Computed values

An O atom (bonded to 2 In and 2 Zn; 2.86 Å from the defect) at interstitial H (charge -1; as H on metal; nearest metals Zn at 1.8 Å, Ga at 1.8 Å, In at 2.1 Å, In at 2.7 Å and Zn at 3.1 Å) in amorphous InGaZnO4 (a-InGaZnO4) was studied in HSE06 on r2SCAN geometries (remark: such values missed their lab check; a learned potential made the glass; usually not the lowest form at this charge), where its ¹⁷O QCC (C_Q) equals -3.65 MHz.

the silyl-transfer reaction YCl3 + Si2H6 → Y(SiH3)Cl2 + SiH3Cl in the gas phase was studied in CCSD(T)//ωB97X-D3(BJ) (remark: not checked against measurements; the saddle lies below the separated products; its basis overbinds saddles with such heavy atoms, so the barrier is probably too low), where its enthalpy barrier at 298 K with respect to the free reactants on the singlet potential energy surface equals 102.0 kJ/mol.

Within PBEsol, B-doped wurtzite Al0.67Sc0.33N with B on 16.7% of cation sites (film orientation (0001), biaxial strain -3%, one Al24Sc16B8N48 SQS, switching path: uniform, via layered hexagonal) (remark: not checked against measurements) is found to have an energy barrier for polarization reversal of 270.5 meV per formula unit and an end-point energy difference of the switching path (final minus initial) at fixed dopant arrangement of 15.4 meV per formula unit.

Within r2SCAN ΔSCF, a metal with a share of the trapped electrons at an O vacancy (charge 0) in a-InGaZnO (In:Ga:Zn = 2:1:1) (remark: not checked against measurements; a learned potential made the glass; some sites may ionize in a larger cell; some sites include a lasting rearrangement of the glass) is found to have a mean In 3d core-level binding-energy shift over the 8 sites bonded to 5 O (relative to the In mean in the defect-free film) of -0.41 eV.

Within transition-state theory on ωB97M-V//r2SCAN+rVV10 with a CCSD(T) cluster correction, the reaction N-BCl2* + NH3 → N-BCl(NH2)* + HCl (co-reactant's ligand exchange; following N-H* + BCl3 → N-BCl2* + HCl; the grafted B is bonded to one NH of the surface) on β-Si3N4(0001) substrate with reactive-site densities of 6.0 NH2/nm² and 6.0 NH/nm² (slab model with a 1.50 nm² lateral cell) (remark: r2SCAN+rVV10 missed its lab check on barriers; the products lie above the transition state) is found to have a log10 of the rate constant in s⁻¹ from the adsorbed state at 400 °C of 9.9.

The band of the C-C stretch of CH3 bonded to C (mixed with the N-C stretch of CH3 bonded to N; the higher in wavenumber of 2 such; one mode per cell) at the reacting site after the step O-H* + Hf(NEtMe)4 → O-Hf(NEtMe)3* + HNEtMe on germanium (100)-(2×1) surface with one OH group and one hydrogen atom per dimer and the groups lined up on one side of the row (computational cell 1.3 nm² in area) was studied in r2SCAN+rVV10 (remark: not checked against measurements; this method's intensities are noisy on Si and Ge, and weak ones by twofold or more; the product may have lower forms), where its infrared intensity I_⊥ (per cell, field perpendicular to the surface plane) equals 1.8 km/mol.

Within r2SCAN + Boltzmann transport with a constant mean free path, La3Te4 (I-43d) (r2SCAN-relaxed structure) (remark: this method missed its lab check; without dispersion, so weakly bound layers or chains may lie too far apart) is found to have a weak-field ordinary Hall coefficient at 295 K of -13.4 ×10⁻¹⁰ m³/C.

gaseous InMe2(dmae) (name: (2-dimethylaminoethoxo)dimethylindium) was studied in ωB97M-V without VV10//ωB97X-D3(BJ) (remark: not checked against measurements), where its mean electronic polarisability at zero frequency equals 18.2 Å³.

splitting of CF2CO* into co-products CF2* and CO* on the (211) face of iridium was studied in harmonic transition-state theory on optB88-vdW//rev-vdW-DF2 (remark: the same calculation in rev-vdW-DF2 missed its lab check on barriers), where its log10 of the forward rate constant in s⁻¹ at 200 °C equals 13.0, its log10 of the forward rate constant in s⁻¹ at 300 °C equals 13.1, its log10 of the forward rate constant in s⁻¹ at 400 °C equals 13.1, its log10 of the reverse rate constant in s⁻¹ at 300 °C, per site at unit coverages equals -4.7 and its log₁₀ of the surface reaction probability per collision from the gas phase at 300 °C equals 0.0.

Within r2SCAN molecular dynamics, the recoil ejection of F from the surface of initially clean Si(100)-p(2×2) (asymmetric dimers) with 3.4 F/nm² added (topmost F, bonded to 1 surface Si atom, initial velocity along the outward normal, 1.18 nm² supercell, T = 0 K) (remark: not checked against measurements) is found to have an est. post-escape outward K.E. of F (recoil energy 6.846 eV) of 0.18 eV and an est. post-escape outward K.E. of F (recoil energy 8.344 eV) of 1.97 eV.

Within HSE06 on r2SCAN geometries, an In atom (neighbours O at 2.10, 2.11, 2.14, 2.19 and 2.21 Å; nearest metal Ga at 3.02 Å; 6.35 Å from the defect) at interstitial H (charge 0; as H on metal; nearest metals Zn at 1.7 Å, Zn at 2.6 Å, Ga at 2.9 Å, Ga at 3.2 Å and Zn at 3.3 Å) in amorphous In-Ga-Zn oxide (In:Ga:Zn = 1:2:1) (remark: a learned potential made the glass; the structure isn't a minimum in HSE06; this method's Ga and In couplings were 30 to 70% too small in two measured radicals; the isotropic part lacks core polarization; this form is never the stable one in HSE06) is found to have a ¹¹⁵In hyperfine tensor average (A_xx + A_yy + A_zz)/3 of 7.4 MHz, a ¹¹⁵In hyperfine coupling tensor principal component (smallest in magnitude) of 6.6 MHz, an A_mid(¹¹⁵In) (hyperfine principal value of intermediate magnitude) of 6.8 MHz and a principal value of A(¹¹⁵In) with the largest magnitude of 9.0 MHz.

Within DD-PBE0, O_i in a-In-Zn-O (In:Zn = 1:2) (at a site where it rests at charge 0 as a peroxide ion, with O bonded to Zn at 1.97 Å, In at 2.09 Å, and O bonded to Zn at 2.06 Å, Zn at 2.12 Å, Zn at 2.18 Å) (remark: a learned potential made the glass; not checked against measurements, and a related check on crystals missed; a single hole may be bound too weakly; one site in one model; a lower form of another sort isn't counted) is found to have an E_c − ε(0/-1) of 0.43 eV, an E_c − ε(-1/-2) of 1.02 eV, an ε(0/-1) − E_v of 2.27 eV and an ε(-1/-2) − E_v of 1.68 eV.